{"formula": "Co4Cu5Ni", "sg": "P2/m", "case": "+1.6% uniaxial strain along [100]", "xc": "r2SCAN", "theoretical band-gap energy [eV]": 0.00}